Simulation summary

| Compound | Case | Method | Remark | Result |
|---|---|---|---|---|
| C at the symmetric Σ7 [-111] tilt grain boundary on the (321) plane in bcc Mo | one solute atom per 0.93 nm² | r2SCAN | this method missed its lab check | segregation energy at the most stable site, relative to an interstitial site in bulk Mo (negative = favorable segregation) -1.85 eV |
| O at the Mo(110)/TiN(111) coincidence interface with Ti-terminated TiN | one solute atom per 0.98 nm², matched at 14:13 surface cells, rotated by 0.8°, TiN strained by 0.2% and -2.7% | PBEsol | not checked against measurements; an idealized interface, with no sites tried inside the TiN | segregation energy at the most stable site, relative to an interstitial site in bulk Mo (negative = favorable segregation) -3.18 eV |
| O atom at the Mo/Ta coincidence interface with Mo(110) ∥ bcc Ta(110) | one solute atom per 0.63 nm², matched at 9:8 surface cells, rotated by 19.5°, Ta strained by 1.1% and 1.1% | PBEsol | not checked against measurements; an idealized interface, with no sites tried inside the Ta; an atom of the conductor has entered the other material | segregation energy at the most stable site, relative to an interstitial site in bulk Mo (negative = favorable segregation) -2.37 eV |
| H segregant at the coincidence interface between Mo(110) and β-Si3N4(0001) | substituting for Mo 2.0 Å from the interface plane, one solute atom per 1.05 nm², matched at 15:2 surface cells, rotated by 19.5°, Si3N4 strained by 3.6% and 1.5% | r2SCAN | not checked against measurements; an idealized interface, with no sites tried inside the Si3N4; the solute relaxes over 1 Å off that site | ΔE_seg from a bulk Mo interstitial site (negative = attractive) 0.00 eV |
| interfacial H at coincident Mo(110)/3C-SiC(111) (Si-terminated) | one solute atom per 0.84 nm², matched at 6:5 surface cells, rotated by 19.5°, SiC strained by 2.3% and 0.2% | r2SCAN | not checked against measurements; an idealized interface, with no sites tried inside the SiC | segregation energy at the most stable site, relative to an interstitial site in bulk Mo (negative = favorable segregation) -0.75 eV |
| boron at the coincidence-lattice interface of molybdenum (110) with the nitrogen-terminated (0001) face of WC-type TaN | most stable interstitial site, one solute atom per 1.05 nm², matched at 15:14 surface cells, rotated by 0.4°, TaN strained by 1.4% and -0.7% | r2SCAN | not checked against measurements; an idealized interface, with no sites tried inside the TaN | ΔE_seg from a bulk Mo interstitial site (negative = attractive) -1.99 eV |
| B at the Mo(110)/α-quartz SiO2(0001) coincidence interface with O-terminated SiO2 | one solute atom per 1.19 nm², matched at 17:6 surface cells, rotated by 4.7°, SiO2 strained by -0.9% and -4.3% | PBEsol | not checked against measurements; an idealized interface, with no sites tried inside the SiO2; the partner has distorted | segregation energy at the most stable site, relative to an interstitial site in bulk Mo (negative = favorable segregation) -1.94 eV |
| O segregated to the coincidence interface between Mo(110) and Ti(0001) | one solute atom per 1.05 nm², matched at 15:14 surface cells, rotated by 0.4°, Ti strained by 1.4% and -0.6% | r2SCAN | not checked against measurements; an idealized interface, with no sites tried inside the Ti; the partner has distorted; a lower, rearranged form isn't counted | segregation energy at the most stable site, relative to an interstitial site in bulk Mo (negative = favorable segregation) -4.80 eV |